Computed values

* SrCaTi2O6 (P4mm, tetragonal), ε_biax = +1.2% in the (001) plane: DFT-PBEsol (remark: doubtful) minimum first-shell coordination distance d_min of Sr 2.666 Å, longest Sr–neighbour distance in the first coordination sphere 2.890 Å
* BaSrP4O12 (P2/m, monoclinic): DFT-PBEsol minimum first-shell coordination distance d_min of Sr 2.538 Å, longest Sr–neighbour distance in the first coordination sphere 2.556 Å
* SrHf5 (P2/m): DFT-r2SCAN minimum first-shell coordination distance d_min of Sr 3.180 Å, longest Sr–neighbour distance in the first coordination sphere 3.626 Å
* BaSrTi2O6 (Cm, monoclinic): DFT-PBEsol minimum first-shell coordination distance d_min of Sr 2.672 Å, longest Sr–neighbour distance in the first coordination sphere 2.902 Å